DFT results

the Y-Rh compound Y₄Rh (I4₁/amd, No. 141) was studied in DFT (r2SCAN), where its formation energy equals -0.4 eV/atom.
Within DFT (r2SCAN), the Rh-Cu-Ga compound RhCuGa₄ (I4₁/amd, No. 141) is found to have a mean Bader basin volume (Rh) of 20.1 Å³, a mean Bader basin volume (Cu) of 15.1 Å³ and a mean Bader basin volume (Ga) of 15.6 Å³.
the Ho-Ni-Ga compound Ho₃Ni₆Ga₂ (Im3̄m, No. 229) was studied in DFT (r2SCAN), where its unscreened plasma energy of free electrons equals 2.23 eV, its lowest plasmon equals 14.64 eV, its plasmonic quality −ε1/ε2 at 633 nm equals 0.53, its sunlight absorbed by an opaque piece equals 38 %, its daylight through a 10 nm film equals 21 % and its mean interband ε2 from 800 to 2500 nm equals 46.
Within DFT (r2SCAN), the Sc-Zr-Pt-Zn compound ScZrPt₂Zn₂ (P3̄m1, No. 164) is found to have a reflectance (450 nm) of 51 %, a reflectance (550 nm) of 44 %, a reflectance (633 nm) of 48 % and a reflectance (650 nm) of 50 %.
Within hybrid DFT (HSE06), CsCmPo₂ (R3̄m, No. 166) is found to have a calculated least direct gap of 1.84 eV.
YIrAsO (P4/nmm, No. 129) was studied in DFT (r2SCAN), where its mean Bader basin volume (Y) equals 13.4 Å³, its mean Bader basin volume (Ir) equals 19.7 Å³, its mean Bader basin volume (As) equals 19.3 Å³ and its mean Bader basin volume (O) equals 12.9 Å³.
the manganese telluride Mn₃Te₈ (R3̄, No. 148) was studied in r²SCAN+rVV10, where its mean Bader charge (Mn) equals 0.95 e and its mean Bader charge (Te) equals -0.36 e.
CoTeSe₂ (C2/m, No. 12) was studied in DFT (r2SCAN), where its states at the Fermi level per eV per atom of its element (Co 3d) equals 0.30, its states at the Fermi level per eV per atom of its element (Te 5s) equals 0.023, its states at the Fermi level per eV per atom of its element (Te 5p) equals 0.97 and its states at the Fermi level per eV per atom of its element (Se 4p) equals 0.098.
Within DFT (r2SCAN), ordered Hf₀.₅Ti₀.₅Pd₂ (C2/m, No. 12) is found to have a formation energy of -0.7 eV/atom.
Within r²SCAN+U shifted to the HSE06 gap, Ti2V(PO4)3 (R-3c) is found to have a refractive index at long wavelengths of 2.98, an electronic permittivity of 8.89, a refractive index at 589 nm of 1.83, a birefringence at long wavelengths of 2.516, a birefringence at 589 nm of 0.223 and an onset of direct absorption at 1 per μm of 0.41 eV.
NiPtSbO₆ (P4₂nm, No. 102) was studied in r²SCAN+U, where its formation energy equals -1.2 eV/atom.
the rubidium sodium magnesium bromide Rb₃NaMg₂Br₈ (P3̄m1, No. 164) was studied in r²SCAN+rVV10, where its formation energy equals -1.8 eV/atom.
the lanthanum scandium selenide LaSc₄Se₆ (Cmcm, No. 63) was studied in DFT (r2SCAN), where its formation energy equals -2.0 eV/atom.
YAuIn3 (I4mm) was studied in DFT (r2SCAN), where its mean Bader basin volume (Y) equals 19.0 Å³, its mean Bader basin volume (Au) equals 28.5 Å³ and its mean Bader basin volume (In) equals 24.7 Å³.
ScZr4Ti (C2/c) was studied in DFT (r2SCAN), where its plasma frequency equals 2.29 eV, its rms Fermi velocity equals 2.06 ×10⁵ m/s, its resistivity times mean free path equals 20.6 ×10⁻¹⁶ Ω m², its lowest plasma frequency equals 1.54 eV, its highest plasma frequency equals 2.96 eV and its resistivity times mean free path along best axis equals 13.1 ×10⁻¹⁶ Ω m².
TlBa2YO5 (Cmc21) was studied in DFT (r2SCAN), where its energy above hull equals 27 meV/atom, its cohesive energy equals 5.28 eV/atom, its density equals 7.05 g/cm³ and its formation energy with spin-orbit coupling equals -2.551 eV/atom.